First-principles data

formula; space group; theory; result
tetragonal Y2(AsO4)(PO4); I-4m2, no. 119; r²SCAN; "shear modulus of elasticity 61 GPa; Young's modulus 160 GPa"
(101) orthorhombic CaSc2S4 surface; Pnma, no. 62; r²SCAN; surface energy γ 0.78 J m⁻²
LaO(O3); Pcca; r²SCAN; calculated bandgap energy 1.32 eV
tetragonal LaBiOSe2; P4/nmm, no. 129; HSE06 with spin-orbit coupling; "difference between the direct and fundamental band gaps (HSE06+SOC) 0.00 eV; Eg(HSE06) − Eg(HSE06+SOC) 0.59 eV"